| formula | space group | system | functional | result |
|---|---|---|---|---|
| zinc-blende InP | F-43m | +1% biaxial strain in the (001) plane, other dimensions held | Vashishta (force field) | energy relative to the unstrained cell 2.439 meV/atom; mean in-plane stress, positive in tension 1.508 GPa |
| Co3Mn2S2 | R-3m | -4.5% biaxial strain in the (0001) plane, other dimensions held | DFT-PBE | net moment 1.01 μB per atom |